DFT (LDA) predicts that Fe3Co2Pt in No. 123 has a magnetic moment per atom of 1.99 μB/atom. PBE+U gives SrFe2As2O8 in No. 148 a magnetic moment per atom of 0.61 μB/atom. DFT-PBE gives Fe3Ni5 in Pmm2 (+1% biaxial strain in the (001) plane, other dimensions held) a magnetic moment per atom of 1.38 μB/atom. DFT-HSE06 gives MnTe in I-4m2 a magnetic moment per atom of 0.00 μB/atom. DFT (LDA) predicts that CdCuAl4O8 in No. 216 (+2% (001) biaxial strain) has a magnetic moment per atom of 0.07 μB/atom. PBE+D3(BJ) predicts that VSn3S8 in No. 10 (uniaxial ε_[010] = -2.4%, ε_⊥ = 0) has a magnetic moment per atom of 0.06 μB/atom. LAK predicts that molybdenum(IV) oxide in No. 225 (same cell size and shape as RhO2) has a magnetic moment per atom of 0.67 μB/atom. LAK gives Ni4FeRu3 in R-3m (at 7.5 GPa) a magnetic moment per atom of 1.01 μB/atom. DFT-PBE predicts that Pb2FeCoO6 in No. 225 (under 12 GPa pressure) has a magnetic moment per atom of 0.41 μB/atom. PBE0 predicts that H2NiO2 in No. 12 has a magnetic moment per atom of 0.00 μB/atom. DFT-PBE gives RbK2Mn2F7 in No. 139 (+0.5% (001) biaxial strain) (remark: not the ground state) a magnetic moment per atom of 0.83 μB/atom. DFT (LDA) predicts that Mn3Si in I4/mmm (on the lattice of Mn3Ga) has a magnetic moment per atom of 0.21 μB/atom. DFT-PBEsol predicts that NiAs-type ferrous telluride (-1% [0001] uniaxial strain) has a magnetic moment per atom of 0.75 μB/atom. DFT-PBEsol gives TiNbCo4 in No. 51 (+0.8% (010) biaxial strain) (remark: doubtful) a magnetic moment per atom of 0.25 μB/atom. LAK predicts that Zr4CrN5 in I4/m has a magnetic moment per atom of 0.31 μB/atom. LAK predicts that potassium tetrafluorocuprate(II) in No. 69 (remark: not the ground state) has a magnetic moment per atom of 0.00 μB/atom.